DFT results

Sr2Pd3AlSi4 (C222, No. 21)
functional: HISS
N(E) within ~0.4 eV of EF: 0.290 states/eV per atom

Mg3Y3Ir2Au (P-62m, No. 189)
functional: DFT (r2SCAN)
average volume per atom: 21.0 A^3/atom

WIr3, (100) film, about 9 Å thick ({0001} on the underlying hexagonal axes), with Rh for the outermost Ir
functional: hybrid DFT (HSE06)
WF: 5.14 eV

NaAlP2Se6, neutral antisite aluminum on the sodium sublattice (AlNa) in a sheet, supercell of 40 atoms
functional: WC
E_vac − E_VBM: 4.20 eV

Zr4Pt2NiPd (Pm, No. 6)
functional: DFT (PBEsol)
average volume per atom: 18.1 A^3/atom

Sn2STe (Pmc21), (010) surface, 4.6 Å film
functional: DFT (PBEsol)
electron affinity: 4.01 eV

CrRu2Zn(110) (P4/mmm, No. 123), 6.1 Å thick layer
functional: DFT (r2SCAN)
mean distance to the closest neighbouring atom: 2.454 Å
film thickness (nucleus to nucleus): 4.705 Å
min. internuclear distance: 2.357 Å

YCu4 (Fmmm, No. 69)
functional: DFT (PBEsol)
N(E) within ~0.4 eV of EF: 0.453 states/eV per atom

La3CuGeS7 (P63, No. 173), bismuth-on-sulfur substitution (BiS) (site 2 of 3), 1/14 substitution
functional: DFT (PBEsol)
remark: doubtful
total spin moment ms of the cell: 0.498 Bohr magnetons
highest spin magnetic moment among all atomic sites: 0.098 Bohr magnetons

Nb3Ir (Pm-3n, No. 223), lutetium-on-niobium substitution (LuNb), 1/24 substitution
functional: DFT (r2SCAN)
length of lattice vector a: 5.164 Å
average distance from the dopant site to its 14 nearest neighbors: 3.033 Å
per-atom volume change ΔV/V0: 0.811 %

Mg3YPd4 (P4/mmm, No. 123), zirconium-on-yttrium substitution (ZrY), 1/4 substitution
functional: MACE-MPA-0 (machine-learned potential)
energy of substitution: 0.46 eV

Au3Sn2Sb2 (C2/m, No. 12)
functional: hybrid DFT (HSE06)
N(E) within ~0.4 eV of EF: 0.357 states/eV per atom

Ca3Mg2In2, (001) slab, thickness t ≈ 10 Å (ordered-cell indices), Ba substitution at the outermost Ca sites
functional: HSEsol
N(E) within ~0.2 eV of EF: 0.538 states/eV per atom

Mg3Y3AuCu2(10-10) (P-62m, No. 189), 19.2 Å thick layer
functional: HSE12
computed band-gap energy: 0.00 eV

Pd8AuSn6(0001) (R-3, No. 148), 10.9 Å thick layer
functional: DFT (r2SCAN)
remark: doubtful: it includes the strain energy of another functional's geometry
specific surface energy: 0.66 J/m^2

LiBa2AgP2 (P-6m2, No. 187), cadmium-on-lithium substitution (CdLi), 1/4 substitution
functional: DFT (r2SCAN)
length of lattice vector a: 4.489 Å
c-axis length: 9.003 Å
average distance from the dopant site to its 3 nearest neighbors: 2.631 Å
per-atom volume change ΔV/V0: 1.067 %

Hf2ZrCN2(001) (Immm, No. 71), 9.7 Å thick layer
functional: DFT (PBEsol)
specific surface energy: 2.94 J/m^2

NbRh (P4/mmm), Na substituting for Rh, 1 in 16
functional: DFT (PBEsol)
N(E) within ~0.4 eV of EF: 0.822 states/eV per atom

HfGe2 (P6222, No. 180)
functional: PET-OMAD-S (machine-learned potential)
heat of formation: -0.53 eV/atom

AlY(110) (Pm-3m, No. 221), 12.6 Å thick layer
functional: DFT (r2SCAN)
WF: 3.51 eV

ordered Ti3In0.5Ga0.5O (Amm2, No. 38)
functional: MACE-MPA-0 (machine-learned potential)
Hill-averaged shear modulus GH: 65.13 GPa
Hill Young's modulus EH: 170.2 GPa
maximum zone-centre phonon frequency ω_max of the modelled cell: 437.8 1/cm
alloy formation enthalpy from the Cmcm parent compounds Ti3GaO and Ti3InO: 7.012 meV/atom
Hill-averaged Poisson ratio: 0.307
longitudinal sound velocity vl (polycrystalline): 6.296 km/s

Zr6NO2 (Pnnm, No. 58), neutral nitrogen self-interstitial (N_i), supercell of 36 atoms
functional: hybrid DFT (HSE06)
N(E) within ~0.4 eV of EF: 0.357 states/eV per atom

Mg9In2Al (P4/mmm), Ca substituting for Mg (site 1 of 4), 1 in 36
functional: SOGGA
N(E) within ~0.4 eV of EF: 0.416 states/eV per atom

MgV4AlC2 (P-6m2, No. 187), germanium-on-aluminum substitution (Ge_Al), 1/4 substitution
functional: DFT (r2SCAN)
N(E) within ~0.4 eV of EF: 0.633 states/eV per atom

Y2NiSi2, (001) slab, thickness t ≈ 9 Å (ordered-cell indices), Lu substitution at the outermost Y sites
functional: DFT (PBEsol)
mean distance to the closest neighbouring atom: 2.560 Å
geometric thickness (center to center of the outermost atoms): 6.749 Å
nearest-neighbour distance from a substitution site to the rest of the slab: 2.835 Å

NaY2AgSe4 (P2/m, No. 10), neutral sodium-site vacancy (VNa), 32-atom host supercell, chemical potentials taken from the elemental phases
functional: DFT (LDA)
remark: doubtful: it includes the strain energy of another functional's geometry
formation enthalpy: 2.96 eV

La2RuFeSi4(010) (Amm2, No. 38), 10.5 Å thick layer
functional: DFT (PBEsol)
N(E) within ~0.2 eV of EF: 0.722 states/eV per atom
spin polarization around the Fermi energy: -18.37 %
highest spin magnetic moment among all atomic sites: 1.418 Bohr magnetons

TlSe-type In0.5Ga0.5Se(100), 4.0 Å thick layer
functional: DFT (PBEsol)
electron affinity: 5.22 eV

B1 InN
functional: DFT (PBEsol)
Hill-averaged Poisson ratio: 0.255
longitudinal sound velocity vl (polycrystalline): 6.119 km/s
aggregate shear-wave velocity VS: 3.507 km/s
Debye temperature from elastic constants: 498.9 K
experiment: InN (wurtzite, P63mc): Debye temperature = 660 K (calorimetric, calorimetry)

WMnFeAl (F-43m, No. 216)
functional: DFT (PBEsol)
heat of formation: -0.29 eV/atom

Fr3CuAg2Sb2 (C2/m, No. 12)
functional: N12
heat of formation: -0.16 eV/atom

SrZn2 (P6/mmm, No. 191), silver-on-zinc substitution (AgZn), 1/24 substitution
functional: r2SCAN+rVV10
energy of substitution: -0.01 eV